| Compound | Symmetry | Case | Theory | Remark | Result | observed |
|---|---|---|---|---|---|---|
| GeVO<sub>4</sub> | Cmmm | - | r2SCAN | - | area-averaged γ of the equilibrium crystal shape (ECS) 1.04 J/m^2; Wulff area ratio A<sub>hkl</sub>/A<sub>total</sub> for the dominant form 32 %; Wulff shape flatness 1.15; elongation of the crystal's equilibrium form 1.4; sphericity (Wulff construction) 0.87; formation energy of a 5 nm nanoparticle -2.128 eV per atom | - |
| CsCu<sub>6</sub>O<sub>8</sub> | Pmmm | - | r2SCAN | - | area-averaged γ of the equilibrium crystal shape (ECS) 0.33 J/m^2; Wulff area ratio A<sub>hkl</sub>/A<sub>total</sub> for the dominant form 64 %; Wulff shape flatness 4.9; elongation of the crystal's equilibrium form 1.03; sphericity (Wulff construction) 0.62; formation energy of a 5 nm nanoparticle -0.737 eV per atom | - |
| LiTi<sub>3</sub>Cu<sub>2</sub> | P4/nmm | - | r2SCAN+rVV10 | - | area-averaged γ of the equilibrium crystal shape (ECS) 1.27 J/m^2; Wulff area ratio A<sub>hkl</sub>/A<sub>total</sub> for the dominant form 56 %; Wulff shape flatness 2.55; elongation of the crystal's equilibrium form 1; sphericity (Wulff construction) 0.78; formation energy of a 5 nm nanoparticle 0.121 eV per atom | - |
| Y<sub>4</sub>ZrN<sub>4</sub>F<sub>2</sub> | P-3m1 | - | r2SCAN+rVV10 | - | area-averaged γ of the equilibrium crystal shape (ECS) 0.64 J/m^2; Wulff area ratio A<sub>hkl</sub>/A<sub>total</sub> for the dominant form 69 %; Wulff shape flatness 4.44; elongation of the crystal's equilibrium form 1; sphericity (Wulff construction) 0.62; formation energy of a 5 nm nanoparticle -2.450 eV per atom | - |
| CsSc12Te15 | P-62m | - | r2SCAN+rVV10 | - | area-averaged γ of the equilibrium crystal shape (ECS) 0.36 J/m^2; Wulff area ratio A<sub>hkl</sub>/A<sub>total</sub> for the dominant form 62 %; Wulff shape flatness 3.09; elongation of the crystal's equilibrium form 1; sphericity (Wulff construction) 0.73; formation energy of a 5 nm nanoparticle -1.294 eV per atom | - |
| La<sub>2</sub>YO<sub>4</sub>Br | P4/mmm | - | r2SCAN | - | area-averaged γ of the equilibrium crystal shape (ECS) 0.53 J/m^2; Wulff area ratio A<sub>hkl</sub>/A<sub>total</sub> for the dominant form 41 %; Wulff shape flatness 1.86; elongation of the crystal's equilibrium form 1; sphericity (Wulff construction) 0.87; formation energy of a 5 nm nanoparticle -3.421 eV per atom | - |
| TlGaO<sub>2</sub> | I-42d | face: (0 0 1) | r2SCAN+rVV10 | - | area-averaged γ of the equilibrium crystal shape (ECS) 0.82 J/m^2; Wulff area ratio A<sub>hkl</sub>/A<sub>total</sub> for the dominant form 82 %; Wulff shape flatness 1; elongation of the crystal's equilibrium form 1.01; sphericity (Wulff construction) 0.90; formation energy of a 5 nm nanoparticle -1.471 eV per atom | - |
| ZnScGaO<sub>4</sub> | P2/m | - | r2SCAN | - | area-averaged γ of the equilibrium crystal shape (ECS) 0.67 J/m^2; Wulff area ratio A<sub>hkl</sub>/A<sub>total</sub> for the dominant form 59 %; Wulff shape flatness 2.65; elongation of the crystal's equilibrium form 1.03; sphericity (Wulff construction) 0.73; formation energy of a 5 nm nanoparticle -2.510 eV per atom | - |
| V<sub>7</sub>Te | F4<sub>1</sub>32 | - | r2SCAN | - | area-averaged γ of the equilibrium crystal shape (ECS) 2.17 J/m^2; Wulff area ratio A<sub>hkl</sub>/A<sub>total</sub> for the dominant form 43 %; Wulff shape flatness 1; elongation of the crystal's equilibrium form 1; sphericity (Wulff construction) 0.97; formation energy of a 5 nm nanoparticle 0.111 eV per atom | - |
| fluorite-type platinum dialuminide | - | - | r2SCAN | - | area-averaged γ of the equilibrium crystal shape (ECS) 1.39 J/m^2; Wulff shape flatness 1; elongation of the crystal's equilibrium form 1; sphericity (Wulff construction) 0.93; formation energy of a 5 nm nanoparticle -0.774 eV per atom | - |
| CsTi<sub>15</sub>O<sub>6</sub>N<sub>12</sub> | P-31m | - | r2SCAN | - | area-averaged γ of the equilibrium crystal shape (ECS) 0.63 J/m^2; Wulff area ratio A<sub>hkl</sub>/A<sub>total</sub> for the dominant form 65 %; Wulff shape flatness 3.85; elongation of the crystal's equilibrium form 1; sphericity (Wulff construction) 0.66; formation energy of a 5 nm nanoparticle -2.195 eV per atom | - |
| BiSe2 | C2/m | - | r2SCAN+rVV10 | - | area-averaged γ of the equilibrium crystal shape (ECS) 0.38 J/m^2; Wulff area ratio A<sub>hkl</sub>/A<sub>total</sub> for the dominant form 36 %; Wulff shape flatness 1.5; elongation of the crystal's equilibrium form 1.2; sphericity (Wulff construction) 0.87; formation energy of a 5 nm nanoparticle -0.259 eV per atom | - |
| KBa<sub>4</sub>C<sub>12</sub>H<sub>8</sub> | P-3m1 | - | r2SCAN+rVV10 | - | area-averaged γ of the equilibrium crystal shape (ECS) 0.38 J/m^2; Wulff area ratio A<sub>hkl</sub>/A<sub>total</sub> for the dominant form 82 %; Wulff shape flatness 8.92; elongation of the crystal's equilibrium form 1; sphericity (Wulff construction) 0.46 | - |
| ScIn<sub>2</sub>W<sub>2</sub>N<sub>4</sub> | R-3m | - | r2SCAN+rVV10 | - | area-averaged γ of the equilibrium crystal shape (ECS) 1.04 J/m^2; Wulff area ratio A<sub>hkl</sub>/A<sub>total</sub> for the dominant form 55 %; Wulff shape flatness 2.77; elongation of the crystal's equilibrium form 1; sphericity (Wulff construction) 0.76; formation energy of a 5 nm nanoparticle -0.707 eV per atom | - |
| Tl<sub>3</sub>TaTe<sub>4</sub> | Pnma | - | r2SCAN+rVV10 | - | area-averaged γ of the equilibrium crystal shape (ECS) 0.22 J/m^2; Wulff shape flatness 1.19; elongation of the crystal's equilibrium form 1.09; sphericity (Wulff construction) 0.92; formation energy of a 5 nm nanoparticle -0.260 eV per atom | - |
| silver (Ag) | Im-3m | - | r2SCAN+rVV10 | - | area-averaged γ of the equilibrium crystal shape (ECS) 1.23 J/m^2; Wulff shape flatness 1; elongation of the crystal's equilibrium form 1; sphericity (Wulff construction) 0.97; formation energy of a 5 nm nanoparticle 0.198 eV per atom | Ag (Fm-3m): mean surface energy 1.14 J/m² (crystal-vapor) |
| Ti<sub>4</sub>GaC<sub>3</sub>Sb | R3m | - | r2SCAN | - | area-averaged γ of the equilibrium crystal shape (ECS) 0.87 J/m^2; Wulff area ratio A<sub>hkl</sub>/A<sub>total</sub> for the dominant form 56 %; Wulff shape flatness 2.84; elongation of the crystal's equilibrium form 1; sphericity (Wulff construction) 0.71; formation energy of a 5 nm nanoparticle -0.669 eV per atom | - |
| titanium nitride fluoride (TiNF) | P4/mmm | face: (0 0 1) | r2SCAN+rVV10 | - | area-averaged γ of the equilibrium crystal shape (ECS) 1.05 J/m^2; Wulff area ratio A<sub>hkl</sub>/A<sub>total</sub> for the dominant form 40 %; Wulff shape flatness 1.44; elongation of the crystal's equilibrium form 1; sphericity (Wulff construction) 0.86; formation energy of a 5 nm nanoparticle -2.415 eV per atom | - |
| NaHf<sub>2</sub>TaAl<sub>10</sub>Si | P4/nmm | - | r2SCAN | - | area-averaged γ of the equilibrium crystal shape (ECS) 0.59 J/m^2; Wulff area ratio A<sub>hkl</sub>/A<sub>total</sub> for the dominant form 73 %; Wulff shape flatness 5.31; elongation of the crystal's equilibrium form 1; sphericity (Wulff construction) 0.60; formation energy of a 5 nm nanoparticle -0.221 eV per atom | - |
| PbSn(BO<sub>3</sub>)<sub>2</sub> | R-3 | - | r2SCAN | - | area-averaged γ of the equilibrium crystal shape (ECS) 0.68 J/m^2; Wulff area ratio A<sub>hkl</sub>/A<sub>total</sub> for the dominant form 38 %; Wulff shape flatness 1.76; elongation of the crystal's equilibrium form 1; sphericity (Wulff construction) 0.88; formation energy of a 5 nm nanoparticle -2.079 eV per atom | - |
| schafarzikite-type MnSb<sub>2</sub>O<sub>4</sub> | - | - | r2SCAN+U | - | area-averaged γ of the equilibrium crystal shape (ECS) 0.38 J/m^2; Wulff area ratio A<sub>hkl</sub>/A<sub>total</sub> for the dominant form 58 %; Wulff shape flatness 1; elongation of the crystal's equilibrium form 2.03; sphericity (Wulff construction) 0.83; formation energy of a 5 nm nanoparticle -1.615 eV per atom | - |
| Sr2Ho3Ir4Ge10 | P4/mbm | face: (0 0 1) | r2SCAN | - | area-averaged γ of the equilibrium crystal shape (ECS) 1.26 J/m^2; Wulff area ratio A<sub>hkl</sub>/A<sub>total</sub> for the dominant form 38 %; Wulff shape flatness 1.04; elongation of the crystal's equilibrium form 1; sphericity (Wulff construction) 0.97; formation energy of a 5 nm nanoparticle -0.581 eV per atom | - |
| RbSbTeO<sub>6</sub> | P-31c | face: (0 0 1) | r2SCAN | - | area-averaged γ of the equilibrium crystal shape (ECS) 0.57 J/m^2; Wulff area ratio A<sub>hkl</sub>/A<sub>total</sub> for the dominant form 59 %; Wulff shape flatness 2.15; elongation of the crystal's equilibrium form 1; sphericity (Wulff construction) 0.84; formation energy of a 5 nm nanoparticle -1.408 eV per atom | - |
| RbAl9Ti2O18 | P-3m1 | - | r2SCAN | - | area-averaged γ of the equilibrium crystal shape (ECS) 0.31 J/m^2; Wulff area ratio A<sub>hkl</sub>/A<sub>total</sub> for the dominant form 83 %; elongation of the crystal's equilibrium form 1 | - |
| Mn<sub>4</sub>NiBi<sub>2</sub> | I4/mcm | - | r2SCAN | - | area-averaged γ of the equilibrium crystal shape (ECS) 0.65 J/m^2; Wulff area ratio A<sub>hkl</sub>/A<sub>total</sub> for the dominant form 71 %; Wulff shape flatness 1; elongation of the crystal's equilibrium form 1.62; sphericity (Wulff construction) 0.83; formation energy of a 5 nm nanoparticle 0.010 eV per atom | - |
| CsHf<sub>10</sub>Te<sub>4</sub> | P4/mmm | - | r2SCAN+rVV10 | - | area-averaged γ of the equilibrium crystal shape (ECS) 0.65 J/m^2; Wulff area ratio A<sub>hkl</sub>/A<sub>total</sub> for the dominant form 65 %; Wulff shape flatness 3.75; elongation of the crystal's equilibrium form 1; sphericity (Wulff construction) 0.70; formation energy of a 5 nm nanoparticle -0.335 eV per atom | - |
| LaPaSe<sub>2</sub> | R-3m | - | r2SCAN | - | area-averaged γ of the equilibrium crystal shape (ECS) 0.60 J/m^2; Wulff area ratio A<sub>hkl</sub>/A<sub>total</sub> for the dominant form 100 %; Wulff shape flatness 1; elongation of the crystal's equilibrium form 1.07; sphericity (Wulff construction) 0.81; formation energy of a 5 nm nanoparticle -1.625 eV per atom | - |
| δ-titanium nitride | - | - | r2SCAN | - | area-averaged γ of the equilibrium crystal shape (ECS) 1.52 J/m^2; Wulff shape flatness 1; elongation of the crystal's equilibrium form 1; formation energy of a 5 nm nanoparticle -1.809 eV per atom | - |
| magnesium fluoride (MgF<sub>2</sub>) | P2/m | - | r2SCAN+rVV10 | - | area-averaged γ of the equilibrium crystal shape (ECS) 0.59 J/m^2; Wulff area ratio A<sub>hkl</sub>/A<sub>total</sub> for the dominant form 31 %; Wulff shape flatness 2.15; elongation of the crystal's equilibrium form 1; sphericity (Wulff construction) 0.83; formation energy of a 5 nm nanoparticle -3.706 eV per atom | - |
| CoGa<sub>3</sub>O<sub>6</sub> | P2<sub>1</sub>/m | - | r2SCAN+U | - | area-averaged γ of the equilibrium crystal shape (ECS) 0.91 J/m^2; Wulff area ratio A<sub>hkl</sub>/A<sub>total</sub> for the dominant form 46 %; Wulff shape flatness 1.74; elongation of the crystal's equilibrium form 1.16; sphericity (Wulff construction) 0.79; formation energy of a 5 nm nanoparticle -1.818 eV per atom | - |
| BaLa<sub>10</sub>Ru<sub>7</sub>Rh<sub>3</sub>Si<sub>8</sub>O | Amm2 | - | r2SCAN | - | area-averaged γ of the equilibrium crystal shape (ECS) 0.66 J/m^2; Wulff area ratio A<sub>hkl</sub>/A<sub>total</sub> for the dominant form 62 %; Wulff shape flatness 3.49; elongation of the crystal's equilibrium form 1.04; sphericity (Wulff construction) 0.71; formation energy of a 5 nm nanoparticle -0.797 eV per atom | - |
| Zn4Ge5P6Te | F-43m | - | r2SCAN | with most of the surface rearranged | area-averaged γ of the equilibrium crystal shape (ECS) 0.67 J/m^2; Wulff shape flatness 1; elongation of the crystal's equilibrium form 1; formation energy of a 5 nm nanoparticle -0.113 eV per atom | - |